thermal ALD of Ir on Ir(211) using CpIr(C2H4)2 and N₂H₄, doses: 10 Pa for 2 s then 100 Pa for 10 s, with 5 s purges
functional: a mean-field microkinetic model on optB88-vdW//rev-vdW-DF2 (worse than guessing on published processes)
remark: this model missed its lab check; every site acts as a step edge in the model; the precursor already loosens a ligand as it lands; the model has no sink for the precursor's carbon, so any that stays limits growth; self-limited growth
net per-cycle Ir growth at 400 °C: 6.0 atoms/nm²